First-principles data

Calculations on Ba3AlO (space group Pm-3m) with DFT (r2SCAN) yield a B0 of 35 GPa.
Calculations on Ba3AgSn3 (space group C2/m) with r2SCAN+rVV10 yield a B0 of 29 GPa.
With r2SCAN+rVV10, we obtain for As16In8Mg3Sn4V (space group Cm, #8) a B0 of 58 GPa.
Calculations on LaLi3Pt2 (space group P6/mmm, #191) with DFT (r2SCAN) yield a B0 of 67 GPa.
With DFT (r2SCAN), we obtain for Ra4ZrRu3O12 (space group R-3m) a B0 of 127 GPa.
With r2SCAN+rVV10, we obtain for AlSbTe (space group Pnma, #62) a B0 of 27 GPa.
With DFT (r2SCAN), we obtain for Li2Ga2GeS6 (space group Fdd2) a B0 of 34 GPa.
Calculations on AlFe4Si3 (space group P4/mmm, #123) with DFT (r2SCAN) yield a B0 of 260 GPa.
Calculations on Ga4Ge2RhSr (space group P4/mmm, #123) with DFT (r2SCAN) yield a B0 of 80 GPa.
With r2SCAN+rVV10, we obtain for Er4Sb3Se (space group I4/mmm) a B0 of 74 GPa.
With DFT (PBEsol), we obtain for AlBa2Ge2 (space group C2/m, #12) a B0 of 34 GPa.
Calculations on BiS2Sc4 (space group Pnma, #62) with r2SCAN+rVV10 yield a B0 of 90 GPa.
Calculations on GaGeSe3 (space group P-31m, #162) with r2SCAN+rVV10 yield a B0 of 35 GPa.
Calculations on Ge3SiTi2 (space group Pmma, #51) with DFT (r2SCAN) yield a B0 of 122 GPa.
With DFT (r2SCAN), we obtain for NiZn3 (space group I4/mmm) a B0 of 134 GPa.
Calculations on Mg2Co5B4 (space group Fmmm) with DFT (r2SCAN) yield a B0 of 182 GPa.